First-principles data

Si diffusion along the Σ11 (332)[1-10] symmetric tilt grain boundary in fcc Al | GGA-PBEsol (remark: the same calculation in r2SCAN missed its lab check) | ΔE_sub of Si relative to the most stable Si state there 0.00 eV | energy of the Si_Al–v_Al pair above the most favourable Si configuration there 0.39 eV | E(Si interstitial or interstitialcy) − E(most stable Si state there) 0.15 eV
Si diffusion along the Σ9 (221)[1-10] symmetric tilt grain boundary in fcc Rh | RPBE (remark: the same calculation in r2SCAN missed its lab check) | ΔE_sub of Si relative to the most stable Si state there 0.00 eV | energy of the Si_Rh–v_Rh pair above the most favourable Si configuration there 1.10 eV | E(Si interstitial or interstitialcy) − E(most stable Si state there) 0.01 eV